{"formula": "rhombohedral Na2TaBiS6", "sg": "No. 148", "xc": "MACE-MPA-0 (machine-learned potential)", "formation energy [eV per atom]": -0.5}